Calculated properties

| Formula | Symmetry | Case | Method | Minimum of the magnetic-ion character at the VBM and at the CBM (DMFT, 0 if gapless or if the gap is set by a wide band) [%] |
|---|---|---|---|---|
| V<sub>5</sub>Ge<sub>4</sub> | Pnma | - | PBEsol+DMFT at 600 K with a fixed double counting | 0.00 |
| CaFe<sub>4</sub>Al<sub>8</sub> | I4/mmm | double counting: fixed, kelvin: 600 | r2SCAN+DMFT at 600 K with a fixed double counting | 0.00 |